Simulation summary

## BMe3 adsorbed on bare Rh(111), molecularly adsorbed at 1.01 per nm²
r2SCAN+rVV10 results
shortest B_ads–Rh_surf bond distance: 2.52 angstrom
shortest C_ads–Rh_surf bond distance: 2.34 angstrom
shortest H_ads–Rh_surf bond distance: 1.84 angstrom
largest Δd(C-H) on adsorption: 0.073 angstrom
largest Δd(B-C) on adsorption: 0.042 angstrom